Calculated properties

Q: What does hybrid DFT (HSE06) give for W substituting for Si in TaSi2 (P3212) (1 in 18)?
A: The electronic density of states near the Fermi level (within about 0.4 eV) is 0.268 states/eV per atom.

Task: estimate the DFT-PBEsol result for intermetallic Nb2TaMo (Fm-3m, No. 225).
Answer: electronic density of states near the Fermi level (within about 0.4 eV) 1.054 states/eV per atom

Q: What does hybrid DFT (HSE06) give for the (11-20) surface of Sr2MgZn (R3m) (7.1 Å film)?
A: The calculated band gap is 0.00 eV.

Q: What does PBEsol+DMFT give for a neutral Ni vacancy in HfCoNi4 (F-43m) (24-atom cell)?
A: The largest lasting magnetic moment of any d shell in the paramagnetic regime is 1.570 Bohr magnetons and the max. d-shell μ_inst is 1.825 Bohr magnetons.

Task: estimate the DFT-PBEsol result for Pt at the Ni position in intermetallic PdNi2 (Immm, No. 71) (10% Pt).
Answer: a 2.620 Å, unit cell dimension b 3.574 Å, c-axis lattice parameter 7.842 Å, mean dopant-site bond length (CN = 12) 2.614 Å and relative change in volume per atom 2.841 %

Q: What does r2SCAN+SOC give for the (111) surface of ceria (CeO2) (Fm-3m) (9.3 Å film)?
A: The electron affinity χ is 4.48 eV.
As measured, CeO2 (Fm-3m) has an electron affinity of 4 eV (from conduction band minimum versus vacuum).

Task: estimate the HSE03 result for selenium (Se) (C222_1, No. 20).
Answer: orientationally averaged effective hole mass (harmonic average) 0.838 m₀
As measured, Se (trigonal, P3121) has a hole mass of 1.4 m_e (density-of-states).

Task: estimate the WC result for intermetallic BaAg2Zn2(100) (I4/mmm, No. 139) (4.7 Å film).
Answer: surface energy 0.95 J m-2

Q: What does DFT (r2SCAN) give for Y8CN3 (R-3m, No. 166)?
A: The a is 7.067 Å and the c-axis lattice parameter is 17.84 Å.

Q: What does DD-r2SCANH give for a neutral Cd vacancy (site 2 of 2) in YCd2BiO6 (yttrium cadmium bismuth oxide) (R3, No. 146) (30-atom cell) (remark: doubtful)?
A: The calculated largest energy gap near the Fermi level is 2.029 eV.

Q: What does DFT (r2SCAN) give for Y substituting for Mg in geikielite (MgTiO3) (R-3) (1 in 8)?
A: The total magnetization of the cell is 1 Bohr magnetons and the largest local spin magnetic moment μ_spin is 0.404 Bohr magnetons.

Q: What does PET-OMat-S (machine-learned potential) give for intermetallic Rh2ZnSn4 (R-3m, No. 166) (remark: without LO-TO splitting)?
A: The top zone-centre optical mode is 212 1/cm.

Q: What does DFT-PBEsol give for ZnTaVO6 (zinc tantalum vanadium oxide) (Cm, No. 8) (remark: doubtful: the cell and its end members may not have kept one structure)?
A: The ZnV2O6–ZnTa2O6 mixing energy (C2/m endmembers as reference) is 8.598 meV/atom.

Task: estimate the DFT (r2SCAN) result for intermetallic NiAu4Zn3(110) (P4/mmm, No. 123) (6.6 Å film).
Answer: calculated band gap 0.00 eV

Task: estimate the HSEsol result for a (100) film of Nb2In5 (about 10 Å thick).
Answer: calculated band gap 0.00 eV

Q: What does SCAN+rVV10 give for monoclinic WO3 (P21/c)?
A: The calculated largest energy gap near the Fermi level is 2.053 eV and the calculated E_gap (HOMO-LUMO) is 2.053 eV.
Experiment gives WO3 (P21/c) a band gap of 2.6 eV.

Task: estimate the DFT (r2SCAN) result for the (001) surface of Cr (Pm-3n) (12.9 Å film) (remark: doubtful).
Answer: minimum distance between any two atoms 2.194 Å

Task: estimate the DFT-PBEsol result for Ge at the Si position in Ba2SiSe4 (P2_1/m, No. 11) (1 in 4).
Answer: substitutional energy 0.77 eV

Q: What does LAK give for the (11-20) surface of Al2NP (R3m) (3.5 Å film) (remark: doubtful: it includes the strain energy of another functional's geometry)?
A: The surface energy is 0.43 J m-2.

Task: estimate the hybrid DFT (HSE06) result for the (100) face of strontium selenite (SrSeO3) (P2_1/m, No. 11) (4.2 Å film).
Answer: calculated band gap 5.43 eV

Q: What does DFT-PBEsol give for a (100) film of PdNiP (palladium nickel phosphide) (about 14 Å thick (on the ordered crystal's own axes), with Co for the outermost Ni)?
A: The work function φ is 5.08 eV.

Task: estimate the PET-OMAD-S (machine-learned potential) result for a neutral H interstitial in Cd4SSe3 (C2/m) (32-atom cell, from the pure elements).
Answer: formation energy E_f 0.55 eV

Q: What does DFT (r2SCAN) give for the (001) surface of Rb2SbF5 (Cmcm) (10.2 Å film)?
A: The surface energy is 0.29 J m-2.

Task: estimate the hybrid DFT (HSE06) result for a neutral In vacancy in intermetallic Sc3CoIn2 (P4/mmm, No. 123) (24-atom cell, from the pure elements) (remark: doubtful: it includes the strain energy of another functional's geometry).
Answer: formation energy E_f 2.17 eV